{"formula": "bare W(110) surface", "case": "reaction AlCl3 → AlCl2* + Cl* at a full inhibitor layer of butanethiol (bound by BuSH → C4H9* + S* + ½ H2; 2.7 per nm²), 1.48 nm² periodic slab model", "xc": "r2SCAN+rVV10", "remark": "an unconfirmed saddle; the inhibitors move aside, over an unknown barrier", "Bader charge of the reacting W atom at the transition state [e]": 0.13, "Bader charge of the reacting Al atom at the transition state [e]": 1.88, "Bader charge of the reacting Cl atom at the transition state [e]": -0.67}